Calculated properties

compound & case & functional & result \\
\hline
first transition state in the aqueous cleavage of the Ge-N bond of Ge(OH)3-NHGeH3 (a cluster model of germanium oxynitride) by HCl & 3 further explicit waters, etchant at 1 mol/L, its parts already together, associative path; at this point: Ge-Cl forms & ωB97M-V/SMD//B3LYP-D4 & Wiberg bond order (WBO) of the germanium–nitrogen bond to the leaving group 0.61; IAO atomic charge at the Ge centre 1.67 e; IAO charge on the leaving N -0.86 e; Wiberg bond index (WBI) for the incipient Ge–Cl bond 0.23 \\
first transition state in the aqueous cleavage of the Ge-N bond of Ge(OH)3-NH2 (a cluster model of the oxidised surface of a nitride of Ge) by H2O2 (keeping its O-O bond) & 3 further explicit waters, etchant at 1 mol/L, associative path; at this point: Ge-O forms and 2 H transfers & ωB97M-V/SMD//B3LYP-D4 & Wiberg bond order (WBO) of the germanium–nitrogen bond to the leaving group 0.50; IAO atomic charge at the Ge centre 1.70 e; IAO charge on the leaving N -0.75 e; Wiberg bond index (WBI) for the incipient Ge–O bond 0.38 \\